Computed values

Task: estimate the PBEsol result for cubic BaTiO₃ [Pm-3m] (12 GPa) (remark: doubtful).
Answer: hole effective mass (harmonic mean over directions) 1.058 m0

Q: What does PBEsol give for tetragonal RaCr₂Bi₂ intermetallic [I4/mmm] (2 GPa)?
A: The volume per atom is 27 Å3/atom.

Q: What does PBEsol give for orthorhombic HfRh₅ intermetallic [Cmmm] (+3% biaxial strain parallel to (100))?
A: The volume per atom is 15 Å3/atom.

Task: estimate the r²SCAN result for monoclinic Ba₄CoNi₃Ga₈ intermetallic [Cm].
Answer: DOS within ~0.4 eV of EF 0.607 states/eV per atom

Q: What does WC give for trigonal BaCuO₆I [P-31m] (remark: doubtful: it includes the strain energy of another functional's geometry)?
A: The ΔE relative to the P312 configuration is 200.1 meV per atom.

Task: estimate the r²SCAN result for tetragonal Ru₃CoNiCu₅ intermetallic [P4mm] (8 GPa).
Answer: total magnetic moment per atom 0.6 μB per atom

Task: estimate the PBEsol result for monoclinic BaTa₂Se₂S₄ [Cm] (1 GPa) (remark: doubtful).
Answer: effective mass of electrons 1.12 m0

Q: What does Stillinger-Weber (force field) give for Cd4SSeTe2 [I-42m]?
A: The GH is 25.47 GPa, the Young's modulus E in the Hill approximation is 64.98 GPa, the elastic constant C11 is 74.86 GPa, the elastic constant C12 is 32.50 GPa, the elastic constant C13 is 35.71 GPa and the elastic constant C33 is 77.46 GPa.